1. LiPdAl2 (Fm-3m): GGA-PBEsol modulus of rigidity 60 GPa, Young's modulus (Y) 153 GPa